Simulation summary

The band of the bend of SiH bonded to Cl and two Si (the lower in wavenumber of 2 such; one mode per cell) at the reacting site before the step Cl* + H* → HCl(g) (with one atom from each of two neighbouring top atoms that aren't dimerised (SiH-Cl and GeH-H); each site atom also has an outer H) on (001) face of silicon (2×1 structure, rest of the surface covered with H) (supercell cross-section 2.4 nm²) was studied in rev-vdW-DF2 (remark: not checked against measurements), where its IR band intensity per simulation cell (electric field along the surface normal) equals 0.0 km/mol.
Within rev-vdW-DF2, the band of the bend of NH bonded to three Al (12 modes per cell) on AlN(10-10), with one F on each top Al and one H on each top N (supercell cross-section 0.9 nm²) (remark: not checked against measurements) is found to have an IR band intensity per simulation cell (electric field along the surface normal) of 29 km/mol.
Within rev-vdW-DF2, the band of the Si-O stretch of O bonded to Hf and Si (mixed with the motion of the slab's own bonds; one mode per cell) at the reacting site after the step HfCl4 → HfCl3* + Cl* on bare α-quartz SiO2(0001), closed by siloxane bridges (supercell cross-section 1.4 nm²) (remark: not checked against measurements; the product may have lower forms) is found to have an IR band intensity per simulation cell (electric field along the surface normal) of 200 km/mol.
Within PBEsol, the band of the scissor of NH2 bonded to Si (9 modes per cell) on (0001)-oriented β-Si3N4 with 6.0 NH2 and 6.0 NH surface species per nm² (supercell cross-section 1.5 nm²) (remark: not checked against measurements; rough, from few k-points) is found to have an in-plane infrared intensity Ix + Iy per cell of 33 km/mol.
Within PBEsol, the band of the O-H stretch of weakly hydrogen-bonded OH bonded to two Al (the lower in wavenumber of 2 such; one mode per cell) at the reacting site after the step O-H* + MoOCl4 → O-MoOCl3* + HCl on hydroxylated α-Al2O3(0001), with 15.3 bridging OH per nm² (1.4 nm² cell) (remark: not checked against measurements; the product may have lower forms; rough, from few k-points) is found to have an in-plane infrared intensity Ix + Iy per cell of 530 km/mol.
The band of the up-and-down vibration of H bonded to three Ru (mixed with the in-plane vibration of H bonded to three Ru; one mode per cell) at the reacting site before the step Me* + H* → CH4 (earlier: CH4 dissociates at a bond to H) on bare Ru(0001) (1.0 nm² cell) was studied in r2SCAN+rVV10 (remark: not checked against measurements), where its IR band intensity per simulation cell (electric field along the surface normal) equals 0.1 km/mol.
Within r2SCAN+rVV10, the band of the Ge-S stretch of SH bonded to Ge (mixed with the motion of the slab's own bonds; 4 modes per cell) on Ge(100)-(2×1), with one SH and one H on each dimer, and every SH on the same side of the row (1.3 nm² cell) (remark: not checked against measurements; this method's intensities are noisy on Si and Ge, and weak ones by twofold or more) is found to have an IR band intensity per simulation cell (electric field along the surface normal) of 21 km/mol.
Within PBEsol, the band of the bend of OH bonded to two Hf (the higher in wavenumber of 2 such; 3 modes per cell) on hydroxylated monoclinic HfO2(-111), with 2.3 terminal OH and 2.3 bridging OH per nm² (1.3 nm² cell) (remark: not checked against measurements) is found to have an IR band intensity per simulation cell (electric field along the surface normal) of 0.0 km/mol.